Simulation summary

With LDA, we obtain for tetragonal Ni2LuB2C in I4/mmm a formation energy of -0.6 eV atom⁻¹.